Computed values

Crystal  Case  Method  Remark  Result
non-crystalline Al2O3 with 7.2 surface OH groups per square nanometer  dichlorodimethylsilane adsorbed, A = 1.11 nm² per cell  transition-state theory on r²SCAN+rVV10  not checked against measurements; one patch of a glass that a learned potential made; the slab has a lower form  Arrhenius activation energy of molecular desorption (250 °C) 0.84 eV; log10 of the prefactor of molecular desorption in s⁻¹ (250 °C) 17.8; log10 of the rate constant of molecular desorption in s⁻¹ (150 °C) 7.8; log10 of the rate constant of molecular desorption in s⁻¹ (250 °C) 9.7; log10 of the rate constant of molecular desorption in s⁻¹ (350 °C) 11.0; log10 of the rate constant of molecular desorption in s⁻¹ (450 °C) 11.9
amorphous Si3N4 film surface with NH2 and NH site densities of 4.3 and 4.3 nm⁻², respectively  RuO4 adsorbed, A = 1.16 nm² per cell  transition-state theory on rev-vdW-DF2//r²SCAN+rVV10  not checked against measurements; an electron probably moves on adsorption; its electronic state is in doubt; one patch of a glass that a learned potential made; the slab has a lower form  Arrhenius activation energy of molecular desorption (250 °C) 0.59 eV; log10 of the rate constant of molecular desorption in s⁻¹ (150 °C) 10.8; log10 of the rate constant of molecular desorption in s⁻¹ (250 °C) 12.2; log10 of the rate constant of molecular desorption in s⁻¹ (350 °C) 13.1
non-crystalline SiO2 with 4.1 surface OH groups per square nanometer  HfI4 adsorbed, A = 1.45 nm² per cell  transition-state theory on HSE06-D3(BJ)//r²SCAN+rVV10  not checked against measurements; one patch of a glass that a learned potential made; the reference surface relaxed to a lower form; the slab has a lower form  Arrhenius activation energy of molecular desorption (250 °C) 1.56 eV; log10 of the rate constant of molecular desorption in s⁻¹ (150 °C) 0.0; log10 of the rate constant of molecular desorption in s⁻¹ (250 °C) 3.5; log10 of the rate constant of molecular desorption in s⁻¹ (350 °C) 5.9; log10 of the rate constant of molecular desorption in s⁻¹ (450 °C) 7.7
non-crystalline HfO2 with 6.7 surface OH groups per square nanometer  pyrrole adsorbed, A = 1.19 nm² per cell  transition-state theory on optB88-vdW//r²SCAN+rVV10  not checked against measurements; one patch of a glass that a learned potential made  Arrhenius activation energy of molecular desorption (250 °C) 0.77 eV; log10 of the rate constant of molecular desorption in s⁻¹ (150 °C) 7.4; log10 of the rate constant of molecular desorption in s⁻¹ (250 °C) 9.2; log10 of the rate constant of molecular desorption in s⁻¹ (350 °C) 10.4; log10 of the rate constant of molecular desorption in s⁻¹ (450 °C) 11.2
bare Ru(0001) surface  bis(ethylcyclopentadienyl)ruthenium adsorbed on a full inhibitor layer of 1,2-ethanedithiol (bound by ethanedithiol → C2H5S2* + ½ H2; 3.2 per nm²), less one molecule per cell,, A = 1.57 nm² per cell  transition-state theory on optB88-vdW//r²SCAN+rVV10  not checked against measurements; with estimated vibrations  Arrhenius activation energy of molecular desorption (250 °C) 1.30 eV; log10 of the rate constant of molecular desorption in s⁻¹ (150 °C) 2.7; log10 of the rate constant of molecular desorption in s⁻¹ (250 °C) 5.7; log10 of the rate constant of molecular desorption in s⁻¹ (350 °C) 7.7
bare W(110) surface  MoOCl4 adsorbed on a full inhibitor layer of butylphosphonic acid (bound by BuPO3H2 → PC4H10O3* + ½ H2; 5.4 per nm²), A = 1.48 nm² per cell  transition-state theory on rev-vdW-DF2//r²SCAN+rVV10  not checked against measurements; each molecule is taken to wait as the bound ion; the adsorbed precursor is ionized, so this holds only at about one per cell; with estimated vibrations  Arrhenius activation energy of molecular desorption (400 °C) 1.80 eV; log10 of the rate constant of molecular desorption in s⁻¹ (250 °C) -0.8; log10 of the rate constant of molecular desorption in s⁻¹ (400 °C) 3.1; log10 of the rate constant of molecular desorption in s⁻¹ (550 °C) 5.5
bare Mo(110) surface  bis(ethylcyclopentadienyl)ruthenium adsorbed on a full inhibitor layer of bis(dimethylamino)dimethylsilane (bound by SiMe2(NMe2)2 → SiC6H17N2* + ½ H2; 2.0 per nm²), A = 1.54 nm² per cell  transition-state theory on r²SCAN+rVV10  not checked against measurements; with estimated vibrations  Arrhenius activation energy of molecular desorption (250 °C) 0.68 eV; log10 of the prefactor of molecular desorption in s⁻¹ (250 °C) 18.2; log10 of the rate constant of molecular desorption in s⁻¹ (150 °C) 10.2; log10 of the rate constant of molecular desorption in s⁻¹ (250 °C) 11.7; log10 of the rate constant of molecular desorption in s⁻¹ (350 °C) 12.8
bare (100) face of TiN  WCl5 adsorbed on a full inhibitor layer of acetylacetone (enol) (bound by Hacac → C5H7O2* + ½ H2; 3.4 per nm²), A = 1.78 nm² per cell  transition-state theory on optB88-vdW//r²SCAN+rVV10  not checked against measurements; each molecule is taken to wait as the bound ion; the adsorbed precursor is ionized, so this holds only at about one per cell; with estimated vibrations  Arrhenius activation energy of molecular desorption (400 °C) 1.50 eV; log10 of the rate constant of molecular desorption in s⁻¹ (250 °C) 2.5; log10 of the rate constant of molecular desorption in s⁻¹ (400 °C) 5.8; log10 of the rate constant of molecular desorption in s⁻¹ (550 °C) 7.8
amorphous Ta2O5 with 4.7 OH per nm²  HfCl4 adsorbed on a full inhibitor layer of acetylacetone (enol) (bound by Hacac + OH* → C5H7O2* + H2O; 3.1 per nm²), less one molecule per cell,, 1.27 nm² cell  transition-state theory on rev-vdW-DF2//r²SCAN+rVV10  not checked against measurements; one patch of a glass that a learned potential made; the slab has a lower form; with estimated vibrations  Arrhenius activation energy of molecular desorption (250 °C) 2.25 eV; log10 of the rate constant of molecular desorption in s⁻¹ (150 °C) -9.3; log10 of the rate constant of molecular desorption in s⁻¹ (250 °C) -4.2; log10 of the rate constant of molecular desorption in s⁻¹ (350 °C) -0.7
hydroxylated monoclinic ZrO2(-111), with 4.5 bridging OH per nm²  bis(ethylcyclopentadienyl)ruthenium adsorbed on a full inhibitor layer of ethanol (bound by EtOH + OH* → C2H5O* + H2O; 4.5 per nm²), less one molecule per cell,, 1.33 nm² cell  transition-state theory on ωB97M-V//r²SCAN+rVV10  not checked against measurements; with estimated vibrations  Arrhenius activation energy of molecular desorption (250 °C) 0.94 eV; log10 of the rate constant of molecular desorption in s⁻¹ (150 °C) 7.0; log10 of the rate constant of molecular desorption in s⁻¹ (250 °C) 9.2; log10 of the rate constant of molecular desorption in s⁻¹ (350 °C) 10.6